DFT results

With r2SCAN on r2SCAN+rVV10 geometries, we obtain for an O atom (in C12H15HfO; bonded to H and Hf; accepting 2 H bonds from O) of the adsorbed product of the step O-Hf(MeCp)2(OMe)* + H2O + H2O → O-Hf(MeCp)2(OH)* + MeOH + H2O (earlier: Hf(MeCp)2Me(OMe) binds at O-H and loses Me as CH4) on α-cristobalite SiO2(101) with 4.9 single silanols per nm² (coverage 0.61 per nm²) (remark: the product may have lower forms) a Bader effective charge of oxygen in the ground state of -1.28 e, a final-state Bader charge of O, including the core-hole charge of -0.98 e and an extra electrons in the adsorbate's Bader volumes with the core hole relative to the ground state (overestimate of charge transfer) of 0.13.

With r2SCAN on r2SCAN+rVV10 geometries, we obtain for an O atom (in C2H4O; bonded to C, and to Si of the surface) of reacted MeCHO (turned into C2H6NO (with NH2 from the slab, on Si)) on amorphous Si2N2O with 1.7 NH2, 3.4 OH and 3.4 NH per nm² (adsorption density 0.85 nm⁻²) (remark: one small patch, and a learned potential made the glass; the surface is metastable, as it has a lower form; other products may be lower) a Bader effective charge of oxygen in the ground state of -1.42 e, a final-state Bader charge of O, including the core-hole charge of -0.80 e and an extra electrons in the adsorbate's Bader volumes with the core hole relative to the ground state (overestimate of charge transfer) of 0.29.

With r2SCAN on r2SCAN+rVV10 geometries, we obtain for an O atom (bonded to O, and to Ru of the surface; one of 2 alike) of intact adsorbed O2 on bare, unpassivated (110) RuAl (adsorption density 1.00 nm⁻²) (remark: at best metastable, as a reacted form is lower) a Bader effective charge of oxygen in the ground state of -0.38 e, a final-state Bader charge of O, including the core-hole charge of -0.31 e and an extra electrons in the adsorbate's Bader volumes with the core hole relative to the ground state (overestimate of charge transfer) of 0.85.

With r2SCAN, we obtain for O_i in ordered Hf0.5Zr0.5O2 (space group Pc) (polar orthorhombic phase, Hf and Zr in alternate (001) planes, charge -2, atom: O with 3 Zr at 2.09 to 2.85 Å, 1 Hf at 2.10 Å and 6 O at 2.30 to 2.70 Å, part of the defect) a ground-state partial charge on oxygen from Bader analysis of -1.26 e.

With r2SCAN on r2SCAN+rVV10 geometries, we obtain for an O atom (bonded to C, and to Ru of the surface; one of 3 alike) of intact adsorbed tricarbonyl(1,3-cyclohexadiene)ruthenium on Ru(0001) with a quarter monolayer of atomic oxygen adsorbed at hcp hollows in a (2×2) arrangement (adsorption density 0.99 nm⁻²) a Bader effective charge of oxygen in the ground state of -1.12 e, a final-state Bader charge of O, including the core-hole charge of -0.74 e, an extra electrons in the adsorbate's Bader volumes with the core hole relative to the ground state (overestimate of charge transfer) of 0.85 and a max–min spread in initial-state O 1s chemical shifts among like atoms of 0.15 eV.

Calculations on a surface O atom (bonded to 3 Al; 2.3 Å below the surface's top heavy atom) of amorphous Al2O3 with 7.2 F per nm² with r2SCAN on r2SCAN+rVV10 geometries (remark: one small patch, and a learned potential made the glass; the surface is metastable, as it has a lower form) yield a Bader effective charge of oxygen in the ground state of -1.66 e and a final-state Bader charge of O, including the core-hole charge of -0.93 e.

Calculations on an O atom (in C2F3O2; bonded to C; accepting an H bond from O) of the adsorbed product of the step OH* + CF3COOH → O2CCF3* + H2O on hydroxylated anatase TiO2 (001) facet with 4.7 singly coordinated OH groups per nm² (adsorption density 0.78 nm⁻²) with r2SCAN on r2SCAN+rVV10 geometries (remark: the real surface's full reconstruction is left out; the product may have lower forms) yield a Bader effective charge of oxygen in the ground state of -1.15 e, a final-state Bader charge of O, including the core-hole charge of -0.67 e and an extra electrons in the adsorbate's Bader volumes with the core hole relative to the ground state (overestimate of charge transfer) of 0.23.

With r2SCAN, we obtain for W_Sn in cassiterite (tin(IV) oxide) (charge +2, atom: O with 1 W at 1.93 Å and 2 Sn at 2.17 to 2.18 Å, 1.9 Å from the defect) a ground-state partial charge on oxygen from Bader analysis of -1.19 e and a Δq_Bader(O) relative to the pristine bulk of 0.10 e.